When the reaction Ir(hfac)(CO)2* → Ir(hfac)(CO)* + CO* on Ir(211) precovered with 1.1 hfac per nm² (1.82 nm² cell, hfac: hexafluoroacetylacetonate) is calculated with rev-vdW-DF2, the Ir-C bond length in the transition state (breaking bond) is 2.28 angstrom, the absolute value of the transition-state imaginary frequency, frozen slab is 125 cm^-1, the Q_ads^TS (Bader, net) is -0.80 e and the ZPE(TS) − ZPE(reactant state) is -0.01 eV.